[SevenNet-0 (machine-learned potential)] Zr4CoIrPt2Cu4Al4 [I-42m]: mean atomic volume = 16 Å³/atom
[PBEsol] orthorhombic barium silicide [No. 62], Tl substituting for Si (site 3 of 3), sublattice concentration 1/16 (remark: doubtful): total spin magnetic moment of the cell = 0.105 Bohr magnetons, largest atomic spin magnetic moment = 0.008 Bohr magnetons
[SevenNet-l3i5 (machine-learned potential)] NiAs-type baria [No. 194]: mean atomic volume = 22 Å³/atom
[HSE06] m-lanthanum orthovanadate, Hf substituting for vanadium, sublattice concentration 1/4: substitutional energy = 1.4 eV
[PBEsol] LaPd5Al2 [No. 139]: stiffness matrix element C33 = 189.2 GPa, stiffness matrix element C44 = 57.51 GPa, isotropic Poisson ratio (VRH) = 0.336, aggregate compressional wave velocity V_P = 4.723 km/s, transverse sound velocity v_t of the polycrystalline aggregate = 2.345 km/s, Debye temperature derived from elastic moduli = 310.2 K
[LDA] rock-salt lead monosulfide, Ta substituting for Pb, sublattice concentration 1/16 (remark: doubtful: it includes the strain energy of another functional's geometry): substitutional energy = 1.3 eV
[TASK] CaCu2O4 [No. 53], P substituting for O (site 1 of 2), sublattice concentration 1/16: total spin magnetic moment of the cell = 1 Bohr magnetons, largest atomic spin magnetic moment = 0.507 Bohr magnetons
[PET-OMat-S (machine-learned potential)] In2MnZr2S6 [No. 12], neutral Zr-site vacancy, vs. pure elements, 33 atoms/cell (remark: not the ground state): formation enthalpy = 5.2 eV